formula & symmetry & system & functional & remark & result \\
\hline
InGaZnO4 & No. 10 & missing Ga atom, Ga and Zn ordered in rows, charge -3, atom: Zn with 5 O at 1.96 to 2.09 Å, 3.0 Å from the defect & PBEsol ΔSCF on r2SCAN geometries & such values missed their lab check, which had only other elements & core-level Zn 2p binding-energy shift (relative to the perfect crystal) -1.27 eV \\
wurtzite ZnO & P63mc & interstitial Zn, charge +2, atom: Zn with 6 O at 2.03 to 2.33 Å and 6 Zn at 2.42 to 2.68 Å, part of the defect & r2SCAN ΔSCF & such values missed their lab check, which had only other elements & core-level Zn 2p binding-energy shift (relative to the perfect crystal) 2.14 eV; initial-state part of the Zn 2p shift (relative to the perfect crystal) 2.28 eV; final-state (screening) part of the Zn 2p shift (relative to the perfect crystal) -0.14 eV \\
amorphous In-Zn oxide (In:Zn = 1:3) & - & Zn atom (neighbours O at 1.95, 1.99, 2.03 and 2.11 Å; nearest metal Zn at 2.89 Å; 2.04 Å from the defect) at an O vacancy (charge +2; the missing O was bonded to 1 In and 4 Zn; nearest metals Zn at 2.0 Å, Zn at 2.0 Å, In at 2.3 Å, Zn at 2.8 Å and Zn at 2.9 Å) & LAK ΔSCF on r2SCAN geometries & not checked against measurements; a learned potential made the glass; without the cell's charged background, about 0.2 eV higher per unit of positive charge & core-level Zn 2p binding-energy shift (relative to its element's mean in the defect-free film) 0.59 eV \\
amorphous oxide with a metal composition of In:Ga:Zn = 1:1:2 & - & Zn atom (neighbours O at 1.87, 1.89 and 1.90 Å; nearest metal Zn at 2.70 Å; 2.41 Å from the defect) at an O vacancy (charge +2; the missing O was bonded to 1 In, 1 Ga and 2 Zn; nearest metals Zn at 2.4 Å, In at 2.4 Å, Zn at 2.6 Å, Ga at 2.8 Å and Ga at 3.6 Å) & r2SCAN ΔSCF & not checked against measurements; a learned potential made the glass; includes a lasting rearrangement of the glass; without the cell's charged background, about 0.2 eV higher per unit of positive charge & core-level Zn 2p binding-energy shift (relative to its element's mean in the defect-free film) 0.92 eV \\